First-principles data

[PET-MAD-S 1.6 (machine-learned potential)] tetragonal AlCd₄Hf₅ (space group P4/mmm), +0.5% (001) biaxial strain: cell volume per atom = 20.2 A^3/atom
[GGA-PBEsol] orthorhombic Ga₄NPAs₂ (space group Pmm2): cell volume per atom = 18.7 A^3/atom
[r²SCAN] orthorhombic FeZr₂Hf₄As₂ (space group Amm2), -2% [010] uniaxial strain: cell volume per atom = 18.7 A^3/atom
[GGA-PBEsol] monoclinic Be₂Si₂P₃Sb (space group C2): cell volume per atom = 18.2 A^3/atom